Relaxed structures from a DFT study of P on Si's site next to a vacancy of Si in SiC (P63mc)

They can include metastable forms and reference structures, such as a clean host or a free molecule. Learned potentials proposed many of the starting structures, and made any amorphous part.

A periodic cell (C80PSi78, charge -1, net moment 2 μB), relaxed in HSE06:
159
Lattice="-6.1558 10.6622 0 7.6948 -2.6655 -10.0772 -12.3116 -5.3311 0" pbc="T T T"
Si 0.014 -5.338 -10.064
Si -1.534 -2.663 -10.076
Si -6.159 0.009 -10.063
Si -3.076 0.016 -10.064
Si -7.689 2.658 -10.063
C -6.155 -5.33 -8.192
C -3.077 -5.331 -8.189
C -7.698 -2.668 -8.188
C -4.616 -2.664 -8.189
C -1.536 -2.664 -8.186
C 1.539 -2.666 -8.19
C 4.616 -2.661 -8.186
C -9.237 -0.002 -8.187
C -6.164 -0.006 -8.178
C -3.075 -0.003 -8.181
C 0 0.001 -8.19
C 3.079 -0.001 -8.187
C -10.777 2.664 -8.188
C -7.704 2.662 -8.179
C -1.55 2.67 -8.212
C 1.54 2.664 -8.187
C -6.158 5.335 -8.181
C -3.08 5.32 -8.212
C -0.002 5.33 -8.188
C -4.637 2.654 -8.061
Si -4.616 -6.221 -7.566
Si -6.155 -3.552 -7.565
Si -3.075 -3.553 -7.565
Si 0.001 -3.558 -7.557
Si -7.695 -0.889 -7.557
Si -4.618 -0.883 -7.559
Si -1.541 -0.886 -7.557
Si 1.539 -0.89 -7.56
Si 4.62 -0.887 -7.555
Si -9.235 1.776 -7.557
Si -6.144 1.784 -7.567
Si -3.108 1.791 -7.586
Si -0.013 1.783 -7.571
Si 3.076 1.776 -7.556
Si -7.691 4.438 -7.559
Si -4.62 4.41 -7.586
Si -1.55 4.437 -7.571
Si 1.535 4.441 -7.558
Si -3.08 7.094 -7.572
Si -0.004 7.106 -7.559
C -7.684 -6.213 -5.655
C -9.233 -3.556 -5.662
C -6.156 -3.553 -5.67
C -3.077 -3.554 -5.667
C -10.775 -0.889 -5.661
C -7.699 -0.892 -5.662
C -4.617 -0.891 -5.656
C -1.536 -0.891 -5.66
C 1.542 -0.888 -5.664
C -12.313 1.777 -5.664
C -9.239 1.775 -5.662
C -3.067 1.769 -5.661
C -0.001 1.778 -5.669
C -10.773 4.441 -5.67
C -7.697 4.443 -5.656
C -1.542 4.442 -5.668
C -4.618 4.457 -5.661
C -6.157 7.111 -5.66
C -3.076 7.109 -5.671
C -6.175 1.766 -5.648
Si -4.618 -2.669 -5.054
Si -4.619 2.665 -5.067
Si -9.238 5.331 -5.054
Si -9.23 -5.331 -5.038
Si -6.141 -5.323 -5.039
Si -7.696 -2.664 -5.041
Si -1.537 -2.665 -5.038
Si -9.236 -0.001 -5.038
Si -6.161 0.001 -5.037
Si -3.075 0.003 -5.04
Si 0.002 0.002 -5.042
Si -10.773 2.663 -5.042
Si -7.697 2.66 -5.037
Si -1.543 2.662 -5.043
Si 1.537 2.664 -5.04
Si -6.152 5.332 -5.04
Si -3.083 5.331 -5.043
Si -0.005 5.33 -5.04
Si -4.614 7.996 -5.041
Si -1.539 7.998 -5.042
C -9.216 -5.334 -3.156
C -7.692 -2.664 -3.159
C -4.62 -2.714 -3.152
C 0.007 0.001 -3.151
C -13.845 2.682 -3.158
C -10.771 2.668 -3.16
C -4.617 2.666 -3.159
C -1.537 2.666 -3.15
C -3.075 5.337 -3.15
C -9.278 5.353 -3.153
C -4.614 7.998 -3.15
C -10.769 -2.666 -3.148
C -12.311 0.003 -3.149
C -9.233 0.001 -3.149
C -6.15 -0.01 -3.146
C -3.081 -0.011 -3.149
C -7.701 2.675 -3.146
C -6.168 5.333 -3.148
C -12.241 5.372 -3.127
C -7.696 7.996 -3.147
Si -10.76 -4.444 -2.512
Si -7.678 -4.435 -2.498
Si -12.31 -1.776 -2.517
Si -9.229 -1.778 -2.513
Si -6.165 -1.786 -2.51
Si -3.072 -1.784 -2.498
Si -13.847 0.9 -2.512
Si -10.772 0.893 -2.513
Si -7.694 0.889 -2.516
Si -4.615 0.891 -2.52
Si -1.538 0.887 -2.519
Si -15.383 3.557 -2.514
Si -12.298 3.564 -2.499
Si -9.247 3.55 -2.51
Si -6.154 3.555 -2.52
Si -3.079 3.556 -2.524
P -10.735 6.241 -2.474
Si -7.698 6.228 -2.498
Si -4.618 6.22 -2.518
Si -6.153 8.886 -2.517
C -10.588 6.327 -0.788
C -12.316 3.383 -0.672
C -14.002 6.301 -0.671
C -10.785 -4.448 -0.619
C -12.306 -1.771 -0.623
C -9.229 -1.767 -0.62
C -6.152 -1.775 -0.626
C -13.857 0.881 -0.619
C -10.76 0.889 -0.62
C -7.69 0.891 -0.623
C -4.616 0.892 -0.624
C -1.537 0.9 -0.625
C -15.395 3.551 -0.621
C -9.229 3.556 -0.626
C -6.15 3.554 -0.623
C -3.078 3.551 -0.626
C -7.661 6.213 -0.615
C -4.607 6.218 -0.624
C -9.223 8.919 -0.614
C -6.156 8.885 -0.624
Si -13.845 -2.659 -0.006
Si -10.765 -2.667 -0.003
Si -12.307 0.01 -0.003
Si -6.153 -0.003 -0.003
Si -3.072 0.014 0.001
Si -0.005 0 -0.001
Si -7.694 2.67 -0.003
Si -4.615 2.664 -0.001
Si -6.142 5.332 0.001
Si -3.075 5.327 -0.002
Si -9.253 5.35 -0.036
Si -10.766 7.971 -0.037
Si -7.698 7.995 -0.001
Si -4.617 7.996 -0.001

A periodic cell (C80PSi78, net moment 3 μB), relaxed in HSE06:
159
Lattice="-6.1558 10.6622 0 7.6948 -2.6655 -10.0772 -12.3116 -5.3311 0" pbc="T T T"
Si 0 -5.342 -10.065
Si -1.537 -2.664 -10.074
Si 1.548 -2.658 -10.066
Si 4.606 -2.661 -10.064
Si -3.076 0.002 -10.073
Si -0.001 0.005 -10.074
Si 3.078 0.006 -10.075
Si -7.701 2.663 -10.075
Si -4.628 2.671 -10.065
Si -1.53 2.681 -10.065
Si 1.538 2.666 -10.071
P -3.08 5.331 -10.05
Si -0.011 5.315 -10.066
Si 3.068 5.331 -10.074
Si 1.536 7.992 -10.072
C -3.168 5.381 -8.302
C -6.157 -5.333 -8.189
C -3.077 -5.327 -8.189
C -7.693 -2.665 -8.189
C -4.618 -2.67 -8.189
C -1.536 -2.665 -8.188
C 1.543 -2.661 -8.186
C 4.617 -2.661 -8.188
C -9.225 -0.002 -8.186
C -6.153 0.001 -8.189
C -3.086 -0.01 -8.186
C 0.006 -0.005 -8.187
C 3.08 0.002 -8.187
C -1.543 2.502 -8.241
C -10.769 2.678 -8.185
C -7.697 2.665 -8.187
C -4.621 2.662 -8.188
C 1.543 2.663 -8.185
C -6.162 5.326 -8.185
C 0.142 5.416 -8.242
Si -4.615 -6.214 -7.558
Si -6.157 -3.557 -7.561
Si -3.076 -3.553 -7.56
Si 0.004 -3.556 -7.56
Si -7.691 -0.888 -7.559
Si -4.619 -0.893 -7.56
Si -1.538 -0.885 -7.559
Si 1.542 -0.889 -7.557
Si 4.616 -0.887 -7.556
Si -9.238 1.775 -7.557
Si -6.159 1.777 -7.557
Si -3.084 1.779 -7.55
Si 3.079 1.778 -7.556
Si -7.698 4.442 -7.557
Si -4.595 4.438 -7.575
Si -3.063 7.088 -7.574
Si -0.006 7.111 -7.551
Si 0.006 1.786 -7.548
Si 1.536 4.434 -7.548
C -7.694 -6.221 -5.661
C -9.232 -3.555 -5.66
C -6.157 -3.556 -5.665
C -3.077 -3.554 -5.665
C -10.765 -0.891 -5.659
C -7.691 -0.888 -5.662
C -4.618 -0.89 -5.664
C -1.538 -0.889 -5.662
C 1.542 -0.891 -5.663
C -12.309 1.782 -5.662
C -9.233 1.777 -5.662
C -6.155 1.778 -5.662
C -3.082 1.77 -5.66
C 0.006 1.772 -5.659
C -10.772 4.446 -5.662
C -7.696 4.443 -5.661
C -4.612 4.446 -5.679
C -6.157 7.109 -5.664
C -3.078 7.1 -5.679
C -1.537 4.44 -5.477
Si -4.618 -2.667 -5.052
Si -6.156 -5.332 -5.04
Si -10.772 -2.665 -5.036
Si -7.694 -2.665 -5.042
Si -1.539 -2.664 -5.041
Si -12.301 0.004 -5.049
Si -9.232 0 -5.04
Si -6.155 0.001 -5.042
Si -3.079 -0.003 -5.04
Si 0.003 -0.001 -5.041
Si 3.078 -0.001 -5.039
Si -10.773 2.666 -5.042
Si -7.695 2.665 -5.04
Si -4.613 2.669 -5.044
Si -1.538 2.653 -5.048
Si -9.235 5.333 -5.04
Si -6.153 5.331 -5.047
Si -3.081 5.332 -5.048
Si -4.614 7.993 -5.048
Si -1.54 7.991 -5.045
C -4.62 -2.666 -3.162
C 0.001 -0.001 -3.152
C -13.852 2.666 -3.153
C -10.773 2.666 -3.153
C -7.694 2.666 -3.151
C -4.617 2.668 -3.153
C -6.157 5.331 -3.154
C -4.617 7.995 -3.156
C -9.234 -5.331 -3.149
C -10.77 -2.666 -3.147
C -7.693 -2.665 -3.148
C -12.303 0.004 -3.143
C -9.231 0.001 -3.149
C -6.154 0 -3.148
C -3.08 -0.006 -3.144
C -1.539 2.654 -3.142
C -12.31 5.334 -3.145
C -9.238 5.335 -3.145
C -3.087 5.336 -3.143
C -7.7 7.998 -3.146
Si -10.774 -4.443 -2.519
Si -7.698 -4.443 -2.519
Si -12.313 -1.777 -2.522
Si -9.233 -1.775 -2.52
Si -6.151 -1.779 -2.537
Si -3.09 -1.783 -2.53
Si -13.85 0.887 -2.523
Si -10.77 0.89 -2.516
Si -7.695 0.889 -2.52
Si -4.616 0.893 -2.52
Si -1.538 0.882 -2.517
Si -15.392 3.552 -2.521
Si -12.311 3.553 -2.522
Si -9.236 3.553 -2.524
Si -6.156 3.556 -2.52
Si -3.075 3.556 -2.523
Si -10.775 6.231 -2.529
Si -7.694 6.218 -2.52
Si -4.62 6.221 -2.516
Si -6.155 8.887 -2.526
C -10.775 -4.443 -0.624
C -12.31 -1.781 -0.625
C -9.22 -1.776 -0.625
C -6.107 -1.805 -0.623
C -13.848 0.893 -0.625
C -10.769 0.89 -0.621
C -7.689 0.882 -0.625
C -4.617 0.892 -0.624
C -1.547 0.872 -0.622
C -15.395 3.554 -0.625
C -12.305 3.567 -0.627
C -9.241 3.561 -0.636
C -6.157 3.556 -0.624
C -3.076 3.555 -0.625
C -13.853 6.219 -0.623
C -7.696 6.219 -0.628
C -4.621 6.221 -0.621
C -10.777 6.287 -0.606
C -9.296 8.853 -0.606
C -6.169 8.887 -0.637
Si -10.769 -2.667 0
Si -12.311 -0.001 -0.001
Si -13.851 2.67 -0.001
Si -1.541 2.66 -0.001
Si -3.078 5.334 -0.001

A periodic cell (C80PSi78, charge +1), relaxed in HSE06:
159
Lattice="-6.1558 10.6622 0 7.6948 -2.6655 -10.0772 -12.3116 -5.3311 0" pbc="T T T"
Si -0.008 -5.344 -10.072
Si -1.538 -2.664 -10.076
Si 1.547 -2.65 -10.072
Si 4.606 -2.654 -10.068
Si -3.079 0 -10.074
Si 0.001 0.005 -10.076
Si -7.703 2.662 -10.076
Si -4.633 2.668 -10.069
Si 1.542 2.665 -10.072
Si 3.071 5.329 -10.075
Si 1.538 7.996 -10.073
C -3.243 5.426 -8.34
C -6.156 -5.331 -8.19
C -3.076 -5.327 -8.191
C -7.694 -2.665 -8.19
C -4.618 -2.67 -8.19
C -1.537 -2.665 -8.189
C 1.537 -2.661 -8.191
C 4.62 -2.658 -8.189
C -9.226 0 -8.187
C -6.154 -0.001 -8.19
C -3.086 -0.014 -8.187
C 0.004 -0.006 -8.188
C 3.08 0.003 -8.188
C -1.549 2.479 -8.242
C -10.765 2.68 -8.187
C -7.697 2.665 -8.188
C -4.622 2.658 -8.189
C 1.541 2.665 -8.185
C -6.163 5.33 -8.19
C 0.156 5.432 -8.243
Si -4.614 -6.21 -7.557
Si -6.157 -3.555 -7.561
Si -3.077 -3.553 -7.56
Si -0.002 -3.553 -7.557
Si -7.69 -0.89 -7.558
Si -4.622 -0.897 -7.559
Si -1.539 -0.889 -7.557
Si 1.543 -0.883 -7.555
Si 4.619 -0.878 -7.554
Si -9.235 1.777 -7.555
Si -6.165 1.771 -7.555
Si 3.082 1.779 -7.555
Si -7.704 4.439 -7.555
Si -4.633 4.418 -7.563
Si -3.063 7.132 -7.563
Si -3.098 1.763 -7.542
Si 0.017 1.776 -7.541
Si 1.55 4.43 -7.541
Si 0.001 7.132 -7.543
C -7.693 -6.221 -5.661
C -9.231 -3.555 -5.661
C -6.157 -3.556 -5.666
C -3.076 -3.554 -5.665
C -10.761 -0.892 -5.658
C -7.691 -0.889 -5.663
C -4.618 -0.891 -5.664
C -1.537 -0.89 -5.662
C 1.543 -0.892 -5.663
C -12.307 1.784 -5.66
C -9.232 1.777 -5.662
C -6.155 1.778 -5.662
C -3.082 1.768 -5.657
C 0.009 1.769 -5.658
C -10.77 4.446 -5.662
C -7.694 4.443 -5.662
C -4.611 4.443 -5.679
C -6.155 7.108 -5.664
C -3.074 7.101 -5.679
C -1.526 4.434 -5.473
Si -4.618 -2.668 -5.056
Si -9.232 -5.331 -5.038
Si -6.154 -5.331 -5.041
Si -10.768 -2.667 -5.033
Si -7.694 -2.666 -5.043
Si -1.54 -2.665 -5.042
Si -12.286 0.009 -5.043
Si -9.227 0.001 -5.039
Si -6.154 0 -5.043
Si -3.079 -0.008 -5.039
Si 0.004 -0.006 -5.039
Si -1.534 2.638 -5.042
Si -13.847 2.664 -5.039
Si -10.768 2.669 -5.039
Si -7.694 2.665 -5.039
Si -4.615 2.664 -5.039
Si -9.234 5.333 -5.041
Si -6.156 5.332 -5.044
Si -3.086 5.335 -5.046
Si -4.616 7.994 -5.044
C -4.619 -2.666 -3.163
C 0.002 -0.002 -3.151
C -13.852 2.666 -3.151
C -10.772 2.667 -3.151
C -4.617 2.668 -3.151
C -6.155 5.331 -3.154
C -4.616 7.994 -3.155
C -9.233 -5.332 -3.149
C -10.769 -2.666 -3.147
C -7.694 -2.666 -3.149
C -12.303 0.003 -3.143
C -9.23 0.001 -3.15
C -6.154 0.001 -3.148
C -3.079 -0.006 -3.144
C -7.694 2.667 -3.15
C -1.538 2.654 -3.142
C -12.31 5.333 -3.145
C -9.236 5.334 -3.145
C -3.081 5.333 -3.148
C -7.698 7.997 -3.146
Si -10.772 -4.443 -2.519
Si -7.698 -4.444 -2.521
Si -12.31 -1.778 -2.521
Si -9.233 -1.775 -2.522
Si -6.154 -1.778 -2.55
Si -3.087 -1.782 -2.54
Si -13.848 0.888 -2.522
Si -10.768 0.89 -2.516
Si -7.695 0.89 -2.522
Si -4.616 0.892 -2.522
Si -1.537 0.88 -2.517
Si -15.391 3.553 -2.52
Si -12.31 3.553 -2.523
Si -9.235 3.553 -2.525
Si -6.156 3.555 -2.52
Si -3.075 3.554 -2.522
Si -10.775 6.228 -2.541
Si -7.692 6.218 -2.524
Si -4.619 6.221 -2.518
Si -6.153 8.886 -2.527
C -10.775 -4.443 -0.624
C -12.31 -1.781 -0.626
C -9.221 -1.775 -0.626
C -6.115 -1.8 -0.628
C -13.848 0.892 -0.626
C -10.77 0.889 -0.622
C -7.691 0.883 -0.626
C -4.617 0.893 -0.625
C -1.546 0.872 -0.623
C -15.395 3.554 -0.625
C -12.305 3.567 -0.626
C -9.242 3.561 -0.632
C -6.157 3.556 -0.624
C -3.076 3.555 -0.626
C -13.854 6.219 -0.624
C -7.695 6.219 -0.626
C -4.62 6.22 -0.623
C -10.778 6.287 -0.61
C -9.296 8.854 -0.61
C -6.169 8.888 -0.633
Si -10.77 -2.667 -0.001
Si -15.388 0.003 -0.002
Si -12.312 -0.002 -0.002
Si -13.852 2.669 -0.001
Si -4.615 2.674 0.001
Si -1.54 2.662 -0.002
Si -9.224 5.344 -0.003
P -10.784 8.002 -0.032
Si -7.703 7.981 -0.003

A periodic cell (C80PSi78, charge +1, net moment 2 μB), relaxed in HSE06:
159
Lattice="-6.1558 10.6622 0 7.6948 -2.6655 -10.0772 -12.3116 -5.3311 0" pbc="T T T"
Si -0.01 -5.343 -10.071
Si -1.539 -2.663 -10.075
Si 1.546 -2.65 -10.072
Si 4.606 -2.658 -10.067
Si -3.078 0.003 -10.074
Si 0.001 0.006 -10.076
Si 3.08 0.007 -10.076
Si -4.634 2.668 -10.07
Si 1.544 2.663 -10.074
Si 1.539 7.993 -10.074
C -3.259 5.425 -8.341
C 0.172 5.419 -8.258
C -6.156 -5.334 -8.19
C -3.079 -5.328 -8.19
C -7.691 -2.667 -8.189
C -4.616 -2.667 -8.19
C -1.538 -2.662 -8.188
C 1.534 -2.66 -8.191
C 4.619 -2.665 -8.188
C -9.218 -0.001 -8.188
C -6.151 0 -8.19
C -3.08 -0.003 -8.187
C 0.003 -0.001 -8.188
C 3.081 -0.001 -8.188
C -1.54 2.504 -8.24
C -10.766 2.673 -8.187
C -7.697 2.665 -8.188
C -4.623 2.661 -8.188
C 1.548 2.662 -8.186
C -6.171 5.331 -8.19
Si -4.616 -6.215 -7.557
Si -6.155 -3.556 -7.561
Si -3.077 -3.553 -7.56
Si -0.005 -3.552 -7.556
Si -7.686 -0.891 -7.558
Si -4.618 -0.892 -7.559
Si -1.538 -0.885 -7.556
Si 1.543 -0.882 -7.554
Si 4.619 -0.883 -7.554
Si -9.234 1.774 -7.556
Si -6.165 1.771 -7.555
Si 3.086 1.776 -7.555
Si -7.708 4.439 -7.555
Si -4.642 4.421 -7.563
Si -3.067 7.13 -7.561
Si -3.097 1.776 -7.538
Si 0.023 1.783 -7.538
Si 1.559 4.428 -7.547
Si 0 7.118 -7.546
C -7.694 -6.223 -5.661
C -9.231 -3.557 -5.661
C -6.156 -3.557 -5.666
C -3.077 -3.555 -5.665
C -10.763 -0.894 -5.661
C -7.69 -0.89 -5.663
C -4.617 -0.891 -5.664
C -1.538 -0.889 -5.661
C 1.542 -0.892 -5.663
C -12.309 1.778 -5.662
C -9.233 1.776 -5.662
C -6.156 1.777 -5.661
C -3.082 1.769 -5.655
C 0.008 1.77 -5.656
C -10.772 4.443 -5.662
C -7.697 4.442 -5.661
C -4.615 4.443 -5.678
C -6.157 7.108 -5.664
C -3.077 7.099 -5.678
C -1.536 4.429 -5.459
Si -4.618 -2.668 -5.056
Si -6.155 -5.333 -5.041
Si -10.768 -2.668 -5.033
Si -7.694 -2.667 -5.043
Si -1.541 -2.665 -5.042
Si -12.29 0.004 -5.042
Si -9.228 -0.001 -5.039
Si -6.155 -0.001 -5.042
Si -3.079 -0.008 -5.038
Si 0.004 -0.005 -5.039
Si 3.08 -0.002 -5.038
Si -1.536 2.638 -5.033
Si -10.77 2.666 -5.041
Si -7.696 2.665 -5.039
Si -4.616 2.664 -5.038
Si -9.236 5.332 -5.042
Si -6.158 5.331 -5.044
Si -3.09 5.333 -5.041
Si -4.616 7.993 -5.045
Si -1.536 7.992 -5.04
C -4.62 -2.666 -3.163
C 0.002 -0.002 -3.152
C -13.851 2.664 -3.152
C -10.773 2.666 -3.151
C -4.617 2.667 -3.151
C -6.155 5.33 -3.155
C -4.615 7.994 -3.156
C -9.233 -5.332 -3.149
C -10.77 -2.667 -3.147
C -7.694 -2.666 -3.149
C -12.304 0.001 -3.142
C -9.231 0.001 -3.15
C -6.155 0.001 -3.148
C -3.08 -0.007 -3.143
C -7.695 2.667 -3.149
C -1.538 2.65 -3.136
C -12.311 5.333 -3.146
C -9.237 5.334 -3.146
C -3.084 5.333 -3.144
C -7.698 7.997 -3.147
Si -10.772 -4.444 -2.519
Si -7.698 -4.444 -2.521
Si -12.311 -1.78 -2.519
Si -9.234 -1.775 -2.522
Si -6.155 -1.778 -2.55
Si -3.088 -1.784 -2.539
Si -13.849 0.887 -2.522
Si -10.769 0.89 -2.516
Si -7.696 0.89 -2.522
Si -4.617 0.891 -2.521
Si -1.537 0.878 -2.514
Si -15.39 3.552 -2.521
Si -12.311 3.552 -2.523
Si -9.236 3.553 -2.526
Si -6.156 3.555 -2.52
Si -3.075 3.553 -2.52
Si -10.776 6.228 -2.542
Si -7.692 6.217 -2.527
Si -4.619 6.22 -2.517
Si -6.152 8.886 -2.529
C -10.775 -4.444 -0.624
C -12.31 -1.781 -0.624
C -9.222 -1.774 -0.626
C -6.116 -1.8 -0.629
C -13.847 0.892 -0.626
C -10.77 0.892 -0.621
C -7.691 0.884 -0.626
C -4.617 0.891 -0.624
C -1.546 0.869 -0.62
C -15.393 3.553 -0.626
C -12.305 3.567 -0.627
C -9.241 3.565 -0.63
C -6.156 3.555 -0.624
C -3.076 3.554 -0.624
C -13.854 6.219 -0.624
C -7.691 6.218 -0.632
C -4.619 6.22 -0.623
C -10.778 6.287 -0.611
C -9.295 8.851 -0.608
C -6.164 8.887 -0.639
Si -10.771 -2.667 -0.001
Si -15.387 0.002 -0.001
Si -12.311 -0.001 -0.001
Si -13.851 2.669 -0.002
Si -1.54 2.66 -0.001
Si -15.397 5.327 0.001
Si -9.221 5.352 -0.007
P -10.787 8.002 -0.03
Si -7.695 7.978 -0.009
Si -4.621 7.995 0.001

A periodic cell (C80PSi78, charge -1, net moment 2 μB), relaxed in HSE06:
159
Lattice="-6.1558 10.6622 0 7.6948 -2.6655 -10.0772 -12.3116 -5.3311 0" pbc="T T T"
Si 0 -5.335 -10.067
Si -1.538 -2.661 -10.074
Si 1.543 -2.661 -10.067
Si 4.604 -2.667 -10.062
Si -3.076 0.007 -10.07
Si -0.003 0.009 -10.07
Si 3.078 0.004 -10.076
Si -7.701 2.664 -10.075
Si -4.625 2.675 -10.064
Si 1.537 2.667 -10.069
Si 3.067 5.329 -10.071
Si 1.533 7.989 -10.068
Si -1.534 2.691 -10.049
P -3.102 5.343 -10.022
Si -0.02 5.312 -10.049
C -3.193 5.394 -8.324
C -6.16 -5.335 -8.189
C -3.085 -5.328 -8.188
C -7.692 -2.666 -8.189
C -4.62 -2.669 -8.189
C -1.54 -2.662 -8.188
C 1.536 -2.652 -8.186
C 4.614 -2.669 -8.188
C -9.218 -0.005 -8.184
C -6.15 0.003 -8.189
C -3.085 -0.004 -8.184
C 0.009 -0.003 -8.184
C 3.08 -0.001 -8.188
C -1.531 2.506 -8.227
C -10.772 2.674 -8.182
C -7.699 2.665 -8.188
C -4.619 2.667 -8.19
C 1.547 2.661 -8.184
C -6.177 5.327 -8.186
C 0.147 5.403 -8.227
Si -4.619 -6.218 -7.558
Si -6.157 -3.559 -7.562
Si -3.077 -3.552 -7.561
Si 0.003 -3.555 -7.563
Si -7.687 -0.888 -7.56
Si -4.615 -0.89 -7.56
Si -1.537 -0.881 -7.559
Si 1.538 -0.891 -7.559
Si 4.613 -0.897 -7.557
Si -9.238 1.772 -7.557
Si -6.153 1.784 -7.559
Si 3.079 1.776 -7.558
Si -7.702 4.445 -7.559
Si -4.582 4.461 -7.595
Si -3.076 7.063 -7.594
Si -3.075 1.793 -7.545
Si 0.004 1.788 -7.543
Si 1.537 4.434 -7.543
Si -0.011 7.095 -7.545
C -7.694 -6.224 -5.661
C -9.231 -3.558 -5.662
C -6.156 -3.557 -5.666
C -3.077 -3.553 -5.665
C -10.759 -0.893 -5.655
C -7.689 -0.888 -5.663
C -4.616 -0.889 -5.664
C -1.537 -0.889 -5.661
C 1.543 -0.895 -5.662
C -12.307 1.776 -5.658
C -9.232 1.776 -5.661
C -6.154 1.781 -5.665
C -3.077 1.772 -5.655
C 0.01 1.767 -5.655
C -10.771 4.444 -5.66
C -7.696 4.444 -5.661
C -4.606 4.448 -5.688
C -6.157 7.108 -5.665
C -3.076 7.092 -5.687
C -1.515 4.427 -5.542
Si -4.617 -2.666 -5.051
Si -4.607 2.675 -5.052
Si -1.529 2.685 -5.059
Si -6.142 5.329 -5.052
Si -3.041 5.308 -5.076
Si -0.013 5.31 -5.06
Si -4.606 7.984 -5.052
Si -1.542 7.981 -5.052
Si -6.156 -5.334 -5.04
Si -7.696 -2.667 -5.045
Si -1.538 -2.664 -5.04
Si -9.233 -0.002 -5.04
Si -6.153 0.005 -5.045
Si -3.076 0.003 -5.039
Si 0.005 -0.001 -5.04
Si 3.078 -0.004 -5.041
Si -10.776 2.661 -5.041
Si -7.694 2.667 -5.041
Si 1.538 2.665 -5.038
Si -9.234 5.332 -5.038
C -7.697 -2.666 -3.154
C -4.623 -2.664 -3.163
C -6.155 0.005 -3.154
C -13.853 2.664 -3.155
C -10.772 2.668 -3.151
C -7.695 2.669 -3.151
C -4.617 2.669 -3.155
C -6.156 5.332 -3.156
C -3.083 5.333 -3.152
C -4.617 7.993 -3.157
C -9.234 -5.333 -3.149
C -10.771 -2.667 -3.147
C -12.296 0.005 -3.141
C -9.23 0.002 -3.149
C -3.08 -0.008 -3.143
C 0 -0.005 -3.149
C -1.538 2.646 -3.14
C -12.311 5.334 -3.145
C -9.239 5.337 -3.143
C -7.702 7.997 -3.144
Si -10.775 -4.444 -2.518
Si -7.699 -4.443 -2.519
Si -12.317 -1.776 -2.526
Si -9.235 -1.775 -2.521
Si -6.158 -1.774 -2.541
Si -3.093 -1.783 -2.521
Si -13.848 0.881 -2.529
Si -10.772 0.889 -2.516
Si -7.695 0.892 -2.521
Si -4.616 0.894 -2.522
Si -1.539 0.883 -2.515
Si -15.392 3.549 -2.522
Si -12.313 3.552 -2.523
Si -9.237 3.556 -2.52
Si -6.154 3.557 -2.521
Si -3.07 3.556 -2.528
Si -10.777 6.234 -2.521
Si -7.693 6.219 -2.517
Si -4.613 6.216 -2.522
Si -6.155 8.883 -2.522
C -10.778 -4.444 -0.622
C -12.312 -1.781 -0.624
C -9.225 -1.774 -0.626
C -6.12 -1.797 -0.647
C -13.849 0.893 -0.626
C -10.769 0.894 -0.619
C -7.692 0.887 -0.626
C -4.619 0.891 -0.625
C -1.548 0.869 -0.619
C -15.396 3.553 -0.625
C -12.306 3.568 -0.627
C -9.242 3.568 -0.632
C -6.157 3.557 -0.625
C -3.077 3.554 -0.626
C -13.856 6.221 -0.624
C -7.696 6.219 -0.625
C -4.621 6.22 -0.623
C -10.782 6.293 -0.603
C -9.303 8.852 -0.602
C -6.173 8.883 -0.632
Si -10.772 -2.666 0
Si -12.312 0 -0.003
Si -13.851 2.67 -0.001
Si -1.543 2.658 -0.002
Si -3.078 5.333 -0.003
